amorphous form of InGaZnO4, O atom (neighbours Ga at 1.93 Å (which has 5 O), In at 2.22 Å (5 O), In at 2.27 Å (4 O), In at 2.34 Å (6 O); 2.65 Å from the defect) at an O vacancy (charge +1; the missing O was bonded to 1 In and 3 Zn; nearest metals Zn at 2.0 Å, In at 2.1 Å, Zn at 2.2 Å, Zn at 2.5 Å and Zn at 3.4 Å)
functional: LAK on r²SCAN geometries
remark: not checked against measurements; a learned potential made the glass; it may ionize in a larger cell; this form is never the stable one in HSE06
¹⁷O isotropic hfcc: -89.0 MHz
¹⁷O hyperfine tensor eigenvalue closest to zero: -79.0 MHz
intermediate-magnitude principal value of the ¹⁷O hyperfine tensor: -79.0 MHz
principal value of A(¹⁷O) with the largest magnitude: -108 MHz